1. non-crystalline SiO₂ with 4.1 surface OH groups per square nanometer, reaction O-H* + Ru(EtCp)(NC4H4) → O-Ru(EtCp)* + pyrrole (Ru(EtCp)(NC4H4) = (ethylcyclopentadienyl)(pyrrolyl)ruthenium) at a full inhibitor layer of acetic acid (bound by AcOH + OH* → C2H3O2* + H2O; 3.4 per nm²), less one molecule per cell,, 1.45 nm² surface unit cell: HSE06-D3(BJ)//r²SCAN+rVV10 (remark: not checked against measurements; one patch of a glass that a learned potential made; the slab has a lower form) saddle-point energy relative to the isolated reactants 0.43 eV, activation barrier relative to the adsorbed state 1.57 eV, ΔETS, inhibited minus uninhibited surface, each at its best site 0.83 eV, ΔE, separated reactants → adsorbed products 0.15 eV, energy of the separated products relative to the separated reactants 0.73 eV